[r²SCAN+rVV10] perovskite-structured CaTiO₃, (110) film at +2% biaxial strain, space group Pna21 (remark: not checked against measurements): mean calcium–ligand distance = 2.476 angstrom, shortest nearest-neighbour bond length at Ca sites = 2.337 angstrom, effective coordination number (ECoN) of Ca = 7.6, maximum displacement d_max of Ca from its ideal site = 0.27 angstrom, mean titanium–ligand distance = 1.956 angstrom, shortest nearest-neighbour bond length at Ti sites = 1.880 angstrom
[r²SCAN+rVV10] perovskite-type CaTiO₃ co-doped on the Ti sublattice with 1 Al and 1 Ta per 8 formula units, lowest arrangement found, stress-free, space group P-1 (remark: not checked against measurements): mean calcium–ligand distance = 2.472 angstrom, shortest nearest-neighbour bond length at Ca sites = 2.322 angstrom, effective coordination number (ECoN) of Ca = 7.8, maximum displacement d_max of Ca from its ideal site = 0.30 angstrom, mean titanium–ligand distance = 1.952 angstrom, shortest nearest-neighbour bond length at Ti sites = 1.934 angstrom
[r²SCAN+rVV10] perovskite SrTiO3 with 6 Ca for Sr in 8 formula units, one quasi-random cell, stress-free, space group P42mc (remark: not checked against measurements): mean calcium–ligand distance = 2.489 angstrom, shortest nearest-neighbour bond length at Ca sites = 2.320 angstrom, effective coordination number (ECoN) of Ca = 7.9, maximum displacement d_max of Ca from its ideal site = 0.44 angstrom, mean strontium–ligand distance = 2.659 angstrom, shortest nearest-neighbour bond length at Sr sites = 2.563 angstrom
[r²SCAN+rVV10] perovskite CaTiO3 with 1 Al for Ti and 1 Nb for Ti in 8 formula units, lowest arrangement found, stress-free, space group P-1 (remark: not checked against measurements): mean calcium–ligand distance = 2.472 angstrom, shortest nearest-neighbour bond length at Ca sites = 2.323 angstrom, effective coordination number (ECoN) of Ca = 7.8, maximum displacement d_max of Ca from its ideal site = 0.30 angstrom, mean titanium–ligand distance = 1.952 angstrom, shortest nearest-neighbour bond length at Ti sites = 1.934 angstrom
[r²SCAN+rVV10] rock-salt CaO, stress-free, space group Fm-3m (remark: not checked against measurements): mean calcium–ligand distance = 2.388 angstrom, shortest nearest-neighbour bond length at Ca sites = 2.388 angstrom, effective coordination number (ECoN) of Ca = 6, maximum displacement d_max of Ca from its ideal site = 0.00 angstrom, maximum displacement d_max of O from its ideal site = 0.00 angstrom
[r²SCAN+rVV10] defective CaTiO₃ in the perovskite structure with 2 H_int and 1 calcium vacancy per 8-formula-unit cell, lowest arrangement found, stress-free, space group P1 (remark: not checked against measurements): mean calcium–ligand distance = 2.453 angstrom, shortest nearest-neighbour bond length at Ca sites = 2.299 angstrom, effective coordination number (ECoN) of Ca = 7.6, maximum displacement d_max of Ca from its ideal site = 0.37 angstrom, mean titanium–ligand distance = 1.941 angstrom, shortest nearest-neighbour bond length at Ti sites = 1.832 angstrom
[r²SCAN+rVV10] Ruddlesden-Popper Ca2HfO4, (001) film at -2% biaxial strain, space group Pbca (remark: not checked against measurements): mean calcium–ligand distance = 2.340 angstrom, shortest nearest-neighbour bond length at Ca sites = 2.251 angstrom, effective coordination number (ECoN) of Ca = 5, maximum displacement d_max of Ca from its ideal site = 0.32 angstrom, mean hafnium–ligand distance = 2.067 angstrom, shortest nearest-neighbour bond length at Hf sites = 2.057 angstrom
[r²SCAN+rVV10] perovskite CaTiO₃ with 7 Ti replaced by Hf in a supercell of 8 formula units, one quasi-random cell, stress-free, space group P-1 (remark: not checked against measurements): mean calcium–ligand distance = 2.444 angstrom, shortest nearest-neighbour bond length at Ca sites = 2.302 angstrom, effective coordination number (ECoN) of Ca = 6.6, maximum displacement d_max of Ca from its ideal site = 0.33 angstrom, mean hafnium–ligand distance = 2.075 angstrom, shortest nearest-neighbour bond length at Hf sites = 2.061 angstrom
[r²SCAN+rVV10] CaTiO₃ in the perovskite structure with 1 Nb and 1 N substituting for Ti and O, respectively, per 8 f.u., lowest arrangement found, stress-free, space group P1 (remark: not checked against measurements): mean calcium–ligand distance = 2.464 angstrom, shortest nearest-neighbour bond length at Ca sites = 2.290 angstrom, effective coordination number (ECoN) of Ca = 7.5, maximum displacement d_max of Ca from its ideal site = 0.29 angstrom, mean titanium–ligand distance = 1.955 angstrom, shortest nearest-neighbour bond length at Ti sites = 1.894 angstrom
[r²SCAN+rVV10] perovskite-structured CaZrO₃, stress-free, space group Pnma (remark: not checked against measurements): mean calcium–ligand distance = 2.438 angstrom, effective coordination number (ECoN) of Ca = 6.3, mean zirconium–ligand distance = 2.098 angstrom, effective coordination number (ECoN) of Zr = 6
[r²SCAN+rVV10] perovskite CaTiO₃ with 4 Ti replaced by Hf in a supercell of 8 formula units, one quasi-random cell, stress-free, space group P1 (remark: not checked against measurements): mean calcium–ligand distance = 2.447 angstrom, shortest nearest-neighbour bond length at Ca sites = 2.295 angstrom, effective coordination number (ECoN) of Ca = 6.9, maximum displacement d_max of Ca from its ideal site = 0.35 angstrom, mean titanium–ligand distance = 1.955 angstrom, shortest nearest-neighbour bond length at Ti sites = 1.849 angstrom
[r²SCAN+rVV10] perovskite CaTiO₃ with 4 Ti replaced by Zr in a supercell of 8 formula units, one quasi-random cell, stress-free, space group P1 (remark: not checked against measurements): mean calcium–ligand distance = 2.444 angstrom, shortest nearest-neighbour bond length at Ca sites = 2.292 angstrom, effective coordination number (ECoN) of Ca = 6.8, maximum displacement d_max of Ca from its ideal site = 0.36 angstrom, mean titanium–ligand distance = 1.952 angstrom, shortest nearest-neighbour bond length at Ti sites = 1.842 angstrom
[r²SCAN+rVV10] perovskite CaTiO3 with 1 Mg for Ti and 2 La for Ca in 8 formula units, lowest arrangement found, stress-free, space group P1 (remark: not checked against measurements): mean calcium–ligand distance = 2.487 angstrom, shortest nearest-neighbour bond length at Ca sites = 2.316 angstrom, effective coordination number (ECoN) of Ca = 7.6, maximum displacement d_max of Ca from its ideal site = 0.31 angstrom, mean lanthanum–ligand distance = 2.537 angstrom, shortest nearest-neighbour bond length at La sites = 2.326 angstrom
[r²SCAN+rVV10] perovskite CaTiO3 with 2 Sn for Ti in 8 formula units, one quasi-random cell, stress-free, space group P21 (remark: not checked against measurements): mean calcium–ligand distance = 2.453 angstrom, shortest nearest-neighbour bond length at Ca sites = 2.294 angstrom, effective coordination number (ECoN) of Ca = 7.4, maximum displacement d_max of Ca from its ideal site = 0.30 angstrom, mean tin–ligand distance = 2.039 angstrom, shortest nearest-neighbour bond length at Sn sites = 2.019 angstrom
[r²SCAN+rVV10] Ruddlesden-Popper Ca3Zr2O7, stress-free, space group Cmc21 (remark: not checked against measurements): mean calcium–ligand distance = 2.384 angstrom, shortest nearest-neighbour bond length at Ca sites = 2.250 angstrom, effective coordination number (ECoN) of Ca = 5.6, maximum displacement d_max of Ca from its ideal site = 0.43 angstrom, mean zirconium–ligand distance = 2.100 angstrom, shortest nearest-neighbour bond length at Zr sites = 2.070 angstrom
[r²SCAN+rVV10] perovskite CaTiO3 with 1 Y for Ti and 1 F for O in 8 formula units, lowest arrangement found, stress-free, space group P1 (remark: not checked against measurements): mean calcium–ligand distance = 2.441 angstrom, shortest nearest-neighbour bond length at Ca sites = 2.272 angstrom, effective coordination number (ECoN) of Ca = 7.1, maximum displacement d_max of Ca from its ideal site = 0.35 angstrom, mean titanium–ligand distance = 1.944 angstrom, shortest nearest-neighbour bond length at Ti sites = 1.787 angstrom